| Compound | Symmetry | System | Theory | Remark | Result |
|---|---|---|---|---|---|
| HfSiC2 | R3m | point defect Sb_Si, 1 in every 7, with +2.25% equibiaxial strain parallel to (0001) in the ordered crystal's frame | GGA-PBE | - | lattice constant a 3.384 Å; lattice constant c 16.86 Å; mean distance from the doped site to its 4 nearest neighbours 2.233 Å; change in volume per atom 1.594 % |
| Ta2WMoN4 | P-6m2 | Hf substituting for W, 1 in 4 | GGA-PBE | - | lattice constant a 2.902 Å; lattice constant c 11.66 Å; mean distance from the doped site to its 6 nearest neighbours 2.210 Å; change in volume per atom 0.828 % |
| ZrNiSi2 | Pmn21 | - | GGA-PBEsol | - | lattice constant a 3.848 Å; lattice constant b 5.639 Å; lattice constant c 5.173 Å; density 6.098 g/cm³; mean distance to the nearest neighbour 2.442 Å; shortest distance between two atoms 2.343 Å |
| TiB | Pnma | point defect W_Ti, sublattice concentration 1/16 | r²SCAN | - | lattice constant a 6.081 Å; lattice constant b 3.045 Å; lattice constant c 4.551 Å; mean distance from the doped site to its 7 nearest neighbours 2.368 Å; change in volume per atom -0.584 % |
| In2TeP | R-3m | point defect Cl_P, sublattice concentration 1/7 | r²SCAN | - | lattice constant a 4.151 Å; lattice constant c 20.53 Å; mean distance from the doped site to its 6 nearest neighbours 3.059 Å; change in volume per atom 2.428 % |
| CaSi4 | Fmmm | - | GGA-PBE | doubtful | lattice constant a 6.474 Å; lattice constant b 6.660 Å |
| Y2SSe2 | P-6m2 | Bi substituting for S, under -1% of biaxial strain in the (0001) plane (on the ordered crystal's own axes), 1 in 7 | GGA-PBEsol | - | lattice constant a 4.281 Å; lattice constant c 8.905 Å; mean distance from the doped site to its 3 nearest neighbours 2.839 Å; change in volume per atom -0.529 % |
| GaBSb2 | R3m | - | GGA-PBEsol | - | lattice constant a 3.994 Å; lattice constant c 19.98 Å; density 5.850 g/cm³; mean distance to the nearest neighbour 2.376 Å; shortest distance between two atoms 2.279 Å |